First-principles data

crystal  case  theory  remark  separation between the projectile and its nearest Si neighbour [Å]  projectile depth d below the host's uppermost atom (d < 0 above it) [Å]  projectile kinetic energy Ek [eV]
NH₂/NH-terminated amorphous Si₃N₄ after structural rearrangement  one impact of a neutral 25 eV He atom, incident along the normal, on a line that passes 1.12 Å from N 4.2 Å below the top and 0.41 Å from Si 5.2 Å below the top, slab at 0 K, at the moment of the greatest force on the projectile  r2SCAN molecular dynamics  the pseudopotentials make the closest collision's repulsion too low; one trajectory, not a mean; a learned potential made the glass  0.92  4.48  9.17